crystal & theory & remark & result \\
\hline
HfSi$_{2}$(001) on top of GdAlO$_{3}$(001) & r2SCAN+rVV10 with HSE06 band edges & this method failed a lab check: a barrier's change between two metals on one substrate; 4f levels left out & electron Schottky barrier 2.44 eV; hole Schottky barrier 4.40 eV \\
P63/mmc Zr(10-11) on R3m GeTe(11-20) & r2SCAN+rVV10 & this method failed a lab check: work of separation & work of separation 3.36 J/m2 \\
amorphous HfO$_{2}$ covered by crystalline CrOs, interfacial oxygen 2 nm⁻² & DFT-r2SCAN & a learned potential made the glass; this method failed its lab check & effective work function (EWF) 4.445 eV \\
AlAs(110)/Ca$_{3}$VN$_{3}$(001) stack & r2SCAN+rVV10 & - & work of separation 1.39 J/m2; minimum distance across the interface d$_{min}$ 1.85 angstrom; interface dipole Δ 1.78 eV \\
VH$_{2}$(110)/BaHfN$_{2}$(001) stack & r2SCAN+rVV10 & - & minimum distance across the interface d$_{min}$ 2.03 angstrom; interface dipole Δ 3.48 eV \\
Pd$_{4}$S(110)/Pt(111) stack & r2SCAN+rVV10 & - & work of separation 3.50 J/m2; minimum distance across the interface d$_{min}$ 2.65 angstrom; contact potential difference (CPD) -1.08 eV \\
ZnSe(100)/cubic C(100) stack & r2SCAN+rVV10 & - & minimum distance across the interface d$_{min}$ 1.91 angstrom \\
crystalline NbWC2 on amorphous HfO2 with 7 O/nm² between them & r2SCAN with HSE06 band edges & a learned potential made the glass; doubtful & hole Schottky barrier 3.38 eV \\